DFT results

Crystal & Space group & Functional & Remark & Result \\
\hline
rhombohedral W4Ru3 & R3m & GGA-PBEsol & - & wavenumber of the lowest-lying optical phonon at the Brillouin zone centre (negative if imaginary) 73.54 cm^-1 \\
rhombohedral PdNiO2 & R-3m & r²SCAN & without LO-TO splitting & highest-frequency Γ mode without LO–TO splitting 626 cm^-1 \\